Simulation summary

[r²SCAN with semicore states] amorphous InGaZnO4 (cooled at 270 K/ps), O atom (bonded to 2 In and 1 Ga at 1.82 to 2.18 Å), defect-free, quenched sample 1 (remark: such values missed their lab check; a learned potential made the glass): ¹⁷O quadrupole coupling constant (C_Q) = 5.88 MHz